Simulation summary

In experiments on unstrained CuAlS2 (chalcopyrite, I-42d), the refractive index is 2.4. Calculations on chalcopyrite CuAlS2 ((110)-plane biaxial strain: +2%, cell clamped out of plane) with DFT (r2SCAN) yield a strong-absorption edge at α = 10 × 10⁴ cm⁻¹ of 3.275 eV, a power reflection coefficient at 589 nm of 21.13 %, a RI at 589 nm of 2.702, an imaginary refractive index (589 nm) of 0.013, a RI at 193 nm of 2.975 and an imaginary refractive index (193 nm) of 1.071.